Computed values

Task: estimate the r²SCAN+rVV10 result for an orthorhombic (Pca2_1) ZrO2(001) ferroelectric capacitor with W(110) electrodes at zero bias (8 cation planes thick, bcc W strained to fit the film, abrupt single-domain model, polarization counted from cubic fluorite, with 1/2 O removed for each outermost cation at its top interface, polarized toward the top interface, at the interface that the polarization points away from) (remark: not checked against measurements).
Answer: distance from the film's outermost cations to the electrode's first plane 2.78 Å, buckling of the electrode's first plane 0.23 Å, Bader charge of the nearer half of the electrode 2.96 e/nm², mean Bader charge of the film's outermost O -1.26 e and greatest height of the film's O beyond its outermost cations 1.38 Å

Task: estimate the r²SCAN-D4/SMD//B3LYP-D4 result for water attack on cluster-modeled SiGe (SiH(GeH3)2-OH) with Si-O bond rupture in aqueous solution (pure water, 3 explicit water molecules added, via the associative pathway) (remark: this method missed its lab check).
Answer: Gibbs energy barrier at 25 °C (largest rise from the reactants or any minimum reached first) 76.9 kJ/mol and log10 of the Eyring rate per bond in s⁻¹ (25 °C, in pure water) -0.7

Q: What does PBEsol ΔSCF on r²SCAN+rVV10 geometries give for an F atom (bonded to Mo, and to Hf of the surface) of intact adsorbed MoF6 on (001)-oriented monoclinic HfO2 after surface hydroxylation (7.6 × 10¹⁴ OH/cm² in bridging sites) (θ = 0.95 nm⁻²) (remark: not checked against measurements; at best metastable, as a reacted form is lower)?
A: The core-level F 1s binding-energy shift (relative to F bonded to Mo in gaseous MoF6) is -3.11 eV.

Task: estimate the rev-vdW-DF2 result for an ordered monolayer of the sulfonic acid C18H38O3S (R-SO3H → RSO3* + H*, R = octadecyl, H* on a surface anion) on bare β-Ga2O3(010) (3-molecule cell, 4.37 molecules/nm²) (remark: this kind of calculation missed its lab check; such tilts were far too large).
Answer: mean tilt of the tails from the surface normal 37 degrees

Task: estimate the optB88-vdW//rev-vdW-DF2 result for N2O* dissociation to N2* + O* on PF3/Ir(111) with 2.9 PF3 species/nm² (1.03 nm² surface supercell) (remark: not checked against measurements).
Answer: reaction energy (each species adsorbed separately) -2.20 eV

Task: estimate the r²SCAN on HSE06 geometries result for substitutional Pd on the Ga site (Pd_Ga) in α-GaN (charge +1, spin 1, about C3v symmetry, nucleus: Pd with 4 N at 1.97 to 2.06 Å, part of the defect and with the most spin).
Answer: net spin on the atom (in its Voronoi cell) 0.815 electrons

Task: estimate the RPBE//rev-vdW-DF2 result for CH3CH2I* → CH3CHI* + H* on Ru(0001) with 1.9 chd per nm² (1.59 nm² cell, chd: 1,3-cyclohexadiene) (remark: not checked against measurements; an adsorbed state may be short-lived).
Answer: reaction energy (each species adsorbed separately) 1.66 eV

Task: estimate the HISS result for a V_As carrying 2 extra F atoms near the Al2O3 interface with cation-terminated In0.5Ga0.5As(001) (2.0 Å into the In0.5Ga0.5As from interface 1, its upper cation-terminated (001) face against Al2O3) (remark: one site in one model; shallow levels aren't counted).
Answer: stable charge across the gap of In0.5Ga0.5As 1 e

Task: estimate the HSE06 ΔSCF on r²SCAN+rVV10 geometries result for a C atom (in C3H9Si; bonded to 3 H and Si; one of 3 alike) of the adsorbed product of the step C-H* + SiMe3(NMe2) → C-SiMe3* + HNMe2 on diamond(111) slab whose top C atoms each bear a single H (θ = 1.14 nm⁻²) (remark: its lab check passed, but had no case like this; the product may have lower forms).
Answer: core-level C 1s binding energy (from the vacuum level of the adsorbate-free surface, calibrated to one measured line) 288.36 eV and core-level C 1s binding-energy shift (relative to the substrate's own line) 0.13 eV

Q: What does r2SCAN meta-GGA give for S at an interstitial site (S_i) in bixbyite Y2O3 (at the global minimum of its migration energy profile) (remark: not checked against measurements)?
A: The lowest principal value of the elastic dipole (positive if it expands the crystal) (charge +2, Fermi level at the valence band top) is 7.6 eV, the middle principal value of the elastic dipole (positive if it expands the crystal) (charge +2, Fermi level at the valence band top) is 17.2 eV and the highest principal value of the elastic dipole (positive if it expands the crystal) (charge +2, Fermi level at the valence band top) is 18.6 eV.

Q: What does r2SCAN meta-GGA give for B-site Au in the core of the 30° B-core Shockley partial in BAs (F-43m) (Burgers vector 1/6⟨112⟩, line along ⟨110⟩, glide plane (111), core structure: glide set, with its core atoms paired along the line, one defect per 13.5 Å of line) (remark: this method missed its lab check in Si)?
A: The binding energy to the dislocation (positive if they attract, Fermi level 0.11 eV above the valence band) is 1.99 eV and the binding energy to the dislocation (positive if they attract, Fermi level 0.7 eV above the valence band) is 1.82 eV.

Task: estimate the ωB97M-V//ωB97X-D3(BJ) result for the gas-phase protolysis Al(CH3)(OH)2 + H2O → Al(OH)3 + CH4.
Answer: Eckart tunneling factor at the highest transition state (100 °C) 1.2, Eckart tunneling factor at the highest transition state (200 °C) 1.1, Eckart tunneling factor at the highest transition state (300 °C) 1.1 and Eckart tunneling factor at the highest transition state (400 °C) 1

Task: estimate the RPBE result for an isolated Co atom on Cu(100) precovered with 1/4 monolayer of Cl (remark: the same calculation in r2SCAN+rVV10 missed its lab check on metal adatoms; the added element's arrangement is assumed).
Answer: adsorption energy from the free atom (negative if bound) -3.237 eV

Q: What does r2SCAN meta-GGA give for an O atom (bonded to 3 In and 1 Zn; 3.36 Å from the defect) at an O vacancy with one H 3.8 Å away (charge -1; as H on metal; the missing O was bonded to 3 In and 1 Zn; the metals nearest to the vacant site are Zn at 1.8 Å, In at 1.8 Å, In at 2.2 Å, Zn at 2.9 Å and In at 3.2 Å) in a-InZnO (In:Zn = 2:1) (remark: not checked against measurements; a learned potential made the glass; it may ionize in a larger cell; metals trap two of the electrons, and in HSE06 such forms are almost never as stable as charge +1; without the cell's charged background, about 0.2 eV higher per unit of positive charge; with the core hole its sign may differ)?
A: The initial-state O 1s binding-energy shift (relative to its element's mean in the defect-free film) is 0.30 eV and the initial-state O 1s binding-energy shift (relative to the same atom without the defect) is 0.10 eV.

Q: What does LAK on r²SCAN geometries give for a Ga atom (with a share of the trapped electrons; neighbours O at 1.84, 1.93 and 2.01 Å; nearest metal Zn at 2.39 Å; 1.67 Å from the defect) at an O vacancy with one H 3.5 Å away (charge -1; as H on metal; the missing O was bonded to 1 Ga and 3 Zn; the metals nearest to the vacant site are Zn at 1.5 Å, Ga at 1.7 Å, Zn at 2.0 Å, In at 3.3 Å and Ga at 3.5 Å) in amorphous In-Ga-Zn oxide (In:Ga:Zn = 3:2:1) (remark: such values missed their lab check; a learned potential made the glass; metals trap two of the electrons, and in HSE06 such forms are almost never as stable as charge +1)?
A: The quadrupole coupling C_Q of ⁷¹Ga is -31.2 MHz and the field-gradient asymmetry η is 0.84.

Task: estimate the r²SCAN ΔSCF on r²SCAN+rVV10 geometries result for a Cl atom (bonded to Cl) of intact adsorbed Cl2 on hydroxylated (0001) surface of wurtzite ZnO with 5.6 bridging OH groups per nm² (θ = 0.92 nm⁻²) (remark: not checked against measurements; the slab has an unscreened polarization field; partly dissociated, with a bond stretched by over 18%; at best metastable, as a reacted form is lower; a bond of the surface opens; less sure, as electrons probably drifted into a level that the hole pulls down).
Answer: core-level Cl 2p3/2 binding-energy shift (relative to Cl bonded to Cl in gaseous Cl2) -6.08 eV and final-state (screening) part of the Cl 2p3/2 shift (relative to Cl bonded to Cl in gaseous Cl2) -2.90 eV

Task: estimate the harmonic transition-state theory on RPBE//rev-vdW-DF2 result for the reaction RhCl(CO)2* → Rh(CO)2* + Cl* on Rh(211) precovered with 7.5 O per nm² (1.07 nm² cell) (remark: the barrier may be too high, as the path starts above the reactants' lowest state; the layer rearranges into a higher form than its reference, and a lower one may exist; may be too fast, as any rise to the separated fragments isn't counted).
Answer: log10 of the reaction probability per collision from the gas (300 °C, if the layer doesn't block it) 0.0

Q: What does HSE06 hybrid DFT give for missing N atom near the interface of a HfO2 film on GaN(0001) (GaN (000-1) N-face against HfO2, interface 2, 6.2 Å into GaN, site bonded to 4 Ga) (remark: one site in one model; this method missed its lab check)?
A: The transition level above valence band of GaN (+3/+1) is 0.58 eV, the transition level below conduction band of GaN (+3/+1) is 2.63 eV, the transition level above valence band of amorphous HfO2 (+3/+1) is 1.20 eV, the transition level below conduction band of amorphous HfO2 (+3/+1) is 4.36 eV, the transition level above valence band of GaN (+1/0) is 3.09 eV and the transition level below conduction band of GaN (+1/0) is 0.12 eV.

Q: What does optB88-vdW//rev-vdW-DF2 give for CH2NH2* on Al/Cu-terminated θ-CuAl2(101) (remark: the same calculation in rev-vdW-DF2 missed its lab check)?
A: The formation energy (against CH4(g), NH3(g) and H2(g)) is 0.50 eV.

Q: What does ωB97M-V//r²SCAN+rVV10 give for the reaction C2H4(g) → C2H4* (addition to dangling bonds; one C atom bonds to the bare site) at a bare Si atom on otherwise H-terminated 3C-SiC(001)-(2×1) surface (H bonded to a neighbouring Si, A = 1.52 nm² per cell) (remark: not checked against measurements)?
A: The adsorption energy before reaction (negative if bound) is -0.25 eV and the reaction energy (from the separated reactants to the product) is -0.89 eV.

Task: estimate the optB88-vdW//rev-vdW-DF2 result for the reaction Ru(C6H6)(chd)* → Ru(cyclo[CH2CHCHCHCHCH])(C6H6)* + H* on Al-terminated RuAl(100) precovered with 14.9 Al per nm² (1.61 nm² cell, chd: 1,3-cyclohexadiene) (remark: the same calculation in rev-vdW-DF2 missed its lab check on clean surfaces' barriers; the barrier may be too high, as the path starts above the reactants' lowest state; the layer is metastable; the barrier may be too low, as DFT didn't follow the whole path).
Answer: activation barrier from the adsorbed reactant 0.90 eV, energy of the transition state relative to the gas-phase reactant -0.07 eV and energy of the transition state less that on the clean surface, both relative to the gas -0.12 eV

Q: What does transition-state theory on rev-vdW-DF2//r²SCAN+rVV10 give for the etch step ClF(g) → Cl (on the site's own Si) + F (on the site's own Si), with the surface's Si-Si (the named bond) and Si-F parted, and Si-F formed (the first reaction of ClF near the Si-Si back bond of (*Si)3SiF) on Si(111), with one F on each top Si atom (1.15 nm² cell) (remark: r2SCAN+rVV10 missed its lab check on barriers; another bond may react more easily)?
A: The log10 of the rate of crossing the barrier in s⁻¹ (from the gas at 1 Torr, per free site, 25 °C) is -1.6, the log10 of the rate of crossing the barrier in s⁻¹ (from the gas at 1 Torr, per free site, 250 °C) is 0.4, the log10 of the rate of crossing the barrier in s⁻¹ (from the gas at 1 Torr, per free site, 600 °C) is 1.6 and the log10 of the rate constant of crossing the barrier in s⁻¹ (from the adsorbed state, 25 °C) is 7.3.

Task: estimate the RPBE//rev-vdW-DF2 result for the surface reaction NH* + O* → OH* + N* on the Co/Si-terminated CoSi2(110) surface.
Answer: activation barrier from the separately adsorbed reactants 1.56 eV

Q: What does r2SCAN meta-GGA give for P-site Ga in the core of the 90° P-core Shockley partial in InP (F-43m) (Burgers vector 1/6⟨112⟩, line along ⟨110⟩, glide plane (111), core structure: glide set, with the double-period reconstruction, one defect per 16.7 Å of line) (remark: this method missed its lab check in Si)?
A: The binding energy to the dislocation (positive if they attract, Fermi level 0.49 eV above the valence band) is 1.79 eV and the binding energy to the dislocation (positive if they attract, Fermi level 1.03 eV above the valence band) is 1.98 eV.